Computed values

Task: estimate the GGA-PBEsol result for HfFe4Al8 (I4/mmm).
Answer: length of lattice vector a 8.492 Å, cell parameter along the c axis 4.925 Å, crystallographic density Dx 5.777 g/cm³, nearest-neighbor distance averaged over all atoms 2.527 Å, smallest first-neighbour distance of aluminum 2.471 Å and maximum distance from Al to its first-shell neighbors 3.144 Å

Task: estimate the r²SCAN+D4+SOC result for C12H8AuN5O3 (C2) (+0.75% biaxial strain in the (001) plane) (remark: doubtful).
Answer: orientationally averaged effective hole mass (harmonic average) 2.076 m_e

Q: What does BEEF-vdW give for MgCdTe2 (Cm) (Cm order with 54% unlike pairs) (remark: doubtful: it includes the strain energy of another functional's geometry)?
A: The energy difference ΔE with respect to the Pmc21 ordered configuration is 0.163 meV/atom.

Q: What does revTPSS give for SrCu3InS4 (Ama2) (remark: doubtful: it includes the strain energy of another functional's geometry)?
A: The E_form is -0.7 eV atom⁻¹.